DFT results

wurtzite AlN (space group P63mc), W on Al's site, net spin 2 μB at charge +1 and 3 μB at charge 0 | r²SCAN (remark: the spin is unsure; such values missed their lab check) | emission width at 0 K (hole capture at charge 0): 0.48 eV
zinc-blende silicon carbide, Si antisite on the C site (Si(C)), net spin 1 μB at charge +1 and 0 μB at charge 0 | HSE (remark: such values missed their lab check) | emission width at 0 K (electron capture at charge +1): 0.42 eV
zinc-blende GaAs (space group F-43m), interstitial Mo, net spin 1 μB at charge +1 and 0 μB at charge 0 | HISS (remark: such values missed their lab check) | emission width at 0 K (electron capture at charge +1): 0.12 eV | emission width at 0 K (hole capture at charge 0): 0.13 eV
diamond cubic silicon, Zn–Zn defect pair (Zn(Si)–Zn(Si)), net spin 1 μB at charge -1 and 0 μB at charge -2 | HSE (remark: such values missed their lab check) | emission width at 0 K (electron capture at charge -1): 0.09 eV | emission width at 0 K (hole capture at charge -2): 0.06 eV
corundum (alumina), Mo dopant on an Al site (Mo(Al)), net spin 1 μB at charge -2 and 0 μB at charge -3 | DD-r2SCAN (remark: such values missed their lab check) | emission width at 0 K (hole capture at charge -3): 0.73 eV
tetragonal strontium titanate, Hg dopant on a Ti site (Hg(Ti)), net spin 1 μB at charge -1 and 0 μB at charge -2 | DD-r2SCAN (remark: one charge is never the lowest (negative U); depends on the cell's size; may include a distortion of the host itself; such values missed their lab check) | emission width at 0 K (electron capture at charge -1): 0.50 eV
cubic Y2O3 (space group Ia-3), Ni on Y's site, on the Y site with 6 O neighbours at a mean 2.28 Å, net spin 1 μB at charge -2 and 0 μB at charge -3, in a metastable form at charge -3 | HSE (remark: it has rearranged away from the named sites; a lower electronic state was found; one charge would lose its carrier to a band; one vibration describes it poorly; the host also self-traps holes; such values missed their lab check) | emission width at 0 K (hole capture at charge -3): 0.45 eV
baddeleyite-type hafnium oxide, Mg–H defect pair (Mg(Hf)–H(i)), net spin 1 μB at charge -2 and 0 μB at charge -3, in a metastable form at charge -2 | r²SCAN (remark: one charge is never the lowest (negative U); the pair isn't bound at some charges; one vibration describes it poorly; the host also self-traps holes; such values missed their lab check) | emission width at 0 K (hole capture at charge -3): 0.47 eV
β-silicon nitride, Mg–Si defect pair (Mg(Si)–Si(N)), on the N site with 3 Si neighbours at a mean 1.73 Å, net spin 1 μB at charge +2 and 0 μB at charge +1, in a metastable form at charge +2 | r²SCAN (remark: such values missed their lab check) | emission width at 0 K (electron capture at charge +2): 0.64 eV
monoclinic zirconia (space group #14), Nb dopant on a Zr site (Nb(Zr)), net spin 1 μB at charge 0 and 2 μB at charge -1 | HSE (remark: the host also self-traps holes; such values missed their lab check) | emission width at 0 K (hole capture at charge -1): 0.55 eV
HfZrO4 (space group Pc), Al on Zr's site, net spin 2 μB at charge +1 and 1 μB at charge 0 | HISS (remark: the same atoms are lower as another defect; such values missed their lab check) | emission width at 0 K (electron capture at charge +1): 0.56 eV
beta-gallium oxide (space group #12), N–H defect pair (N(O)–H(i)), on the O site with 3 Ga neighbours at a mean 1.91 Å, net spin 1 μB at charge +3 and 0 μB at charge +2, in a metastable form at charge +2 | HSE (remark: the pair isn't bound at some charges; such values missed their lab check) | emission width at 0 K (electron capture at charge +3): 0.52 eV